Computed values

Al8 As6 Se4 Zn1 (space group C222, no. 21) was studied in r²SCAN+rVV10, where its energy of formation equals -0.73 eV per atom.
Within r²SCAN+rVV10, Li<sub>2</sub>Ca(CO<sub>3</sub>)<sub>2</sub>·2H<sub>2</sub>O (space group P2<sub>1</sub>/c, no. 14) is found to have an energy of formation of -1.80 eV per atom.